First-principles data

Compound & Symmetry & Case & Functional & Remark & Result \\
\hline
BiPO4 & Cmcm & (100) surface, 3.5 Å film & TM & - & EA 3.90 eV \\
Al2O3 & Cmc2_1 & (100) facet, film thickness 14.6 Å & HSE06 & - & valence band maximum below the vacuum level 9.83 eV \\
BeCdSe2 & Pna2_1 & (100) facet, film thickness 13.5 Å & HSE12s & - & computed lowest direct band-gap energy E_dir 2.938 eV \\
Cu2CoIrS4 & Pm & - & r2SCAN & doubtful & conventional unit cell angle β 107.0 ° \\
Ga2Te5 & C2/m & two-dimensional crystal, 1L nanosheet & r2SCAN+D4 & - & EA 4.00 eV \\
Al3Pt2 & P-3m1 & (11-20) facet, film thickness 4.2 Å & rMS-RPBEl & - & electron work function 4.73 eV \\
AlCo6Fe5 & Immm & (001) facet, film thickness 17.9 Å & HSEsol & - & computed Eg 0.00 eV \\
Cu2F8Zr & I422 & (101) facet, film thickness 9.4 Å & HISS & - & maximum atom-resolved spin moment 0.856 Bohr magnetons \\
CaMn2SnO6 & R3 & Ga substituting for Sn, 1 in 4 & r2SCAN+rVV10 & - & total magnetic moment per cell 31 Bohr magnetons; maximum atom-resolved spin moment 3.866 Bohr magnetons \\
Ta2S3 & P21/m & (110) surface, 5.7 Å film & r2SCAN & doubtful: the gap is so narrow that the bands may be crossed or inverted & computed Eg 0.10 eV \\
BaSi2 & P4_332 & Cu_Si, site fraction 1/32 & r2SCAN & - & unit-cell edge length a 6.732 Å; mean dopant-site bond length (CN = 3) 2.412 Å; change in average atomic volume -0.228 % \\
cubic BaO3Sn & - & Ce_Ba, site fraction 1/8 & PBEsol & - & unit-cell edge length a 4.134 Å; mean dopant-site bond length (CN = 12) 2.803 Å; change in average atomic volume 0.880 % \\
CsScGeBr6 & P312 & (11-20) surface, 7.0 Å film & SG4 & doubtful: it includes the strain energy of another functional's geometry & specific surface energy 0.08 J/m2 \\
MoN6Zr3 & Cmc2_1 & - & HSE06 & - & ρ_calc 6.125 g/cc; mean nearest-neighbour (NN) spacing 1.969 Å; unit-cell edge length a 8.545 Å; unit-cell edge length b 10.88 Å; length of lattice vector c 5.289 Å; average bond length from Mo to its 4 closest atoms 1.840 Å \\
NSc8Se7 & I4/mmm & two widely spaced dopants & HSEsol & doubtful: it includes the strain energy of another functional's geometry & E(pair) − E(isolated defects) 0.643 eV \\
CoPd5As & P4/mmm & - & optPBE-vdW & - & DOS within ~0.4 eV of EF 0.744 states/eV per atom; maximum atom-resolved spin moment 2.136 Bohr magnetons \\